* Co(0001) (clean surface), reaction Ru(EtCp)2 → C14H17Ru* + H* (by C-H scission; Ru(EtCp)2 = bis(ethylcyclopentadienyl)ruthenium) at a full inhibitor layer of aniline (bound by aniline → C6H6N* + ½ H2; 2.0 per nm²), less one molecule per cell,, 1.47 nm² cell: r2SCAN+rVV10 (remark: an unconfirmed saddle) Bader partial charge on the reacting Co atom in the transition-state structure 0.00 e, Bader partial charge on the reacting C atom in the transition-state structure -0.36 e, Bader partial charge on the reacting H atom in the transition-state structure -0.03 e